DFT results

single Ag atom on unsupported 1H-phase MoS2 monolayer with one Mo atom removed | r²SCAN+rVV10 (remark: not checked against measurements; leaving the opening costs more) | barrier to pass through the sheet from where it lands 0.03 eV
single Fe atom on suspended single-layer 1H-MoS2 with one V_S in the top face | HSE06+rVV10 on r²SCAN+rVV10 geometries (remark: not checked against measurements; assumes that the spin changes freely) | barrier to pass through the sheet from where it lands (from above) 4.14 eV | barrier to pass through the sheet from where it lands (from below) 2.74 eV
one Ni atom on free-standing monolayer 1H-TaS2 with two S vacancies, one in each face and as close as they can be | r²SCAN+rVV10 on rev-vdW-DF2 geometries (remark: not checked against measurements; noisy, as this method makes the sheet falsely magnetic) | barrier to pass through the sheet from where it lands 0.81 eV
one Cr atom on free-standing monolayer 1H-MoS2 with O substituting both S atoms of one column | r²SCAN+rVV10 (remark: not checked against measurements; the path crosses beside the opening; assumes that the spin changes freely) | barrier to pass through the sheet from where it lands 2.94 eV
one Na atom on free-standing monolayer 1H-MoTe2 with one Te vacancy in the upper face | HSE06+rVV10 on r²SCAN+rVV10 geometries (remark: not checked against measurements) | barrier to pass through the sheet from where it lands (from above) 3.63 eV | barrier to pass through the sheet from where it lands (from below) 3.63 eV
one Fe atom on a substrate-free 1T-HfS2 single layer with an isolated S vacancy in the upper atomic plane of S | RPBE on r²SCAN+rVV10 geometries (remark: not checked against measurements; assumes that the spin changes freely) | barrier to pass through the sheet from where it lands (from above) 1.63 eV | barrier to pass through the sheet from where it lands (from below) 1.94 eV
one Ni atom on free-standing pristine monolayer 1H-MoS2, at 2% biaxial tension | rev-vdW-DF2 on r²SCAN+rVV10 geometries (remark: not checked against measurements) | barrier to pass through the sheet from where it lands 2.75 eV
one Ga atom on free-standing graphene with a Stone-Wales defect | RPBE on r²SCAN+rVV10 geometries (remark: not checked against measurements) | barrier to pass through the sheet from where it lands 5.45 eV